crystal & symmetry & system & method & result & experiment \\
\hline
PdPt3Si4 & I4mm & - & DFT-PBE & V/N 15 Å³/atom & - \\
HfZrNb2O8 & Pmm2 & +1.5% (001) biaxial strain & MACE-MPA-0 (machine-learned potential) & elastic strain energy 8.227 meV/atom; average in-plane stress (σxx + σyy)/2 (tensile > 0) 7.720 GPa & - \\
CdI2 & - & two-dimensional crystal & hybrid DFT (HSE06) & calculated Eg^dir 3.801 eV & - \\
MgZnO2 & P-4m2 & - & DFT-PBE & calculated band gap Eg 1.9 eV & Mg0.5Zn0.5O (alloy): band gap = 4.5 eV (film, metastable solid solution) \\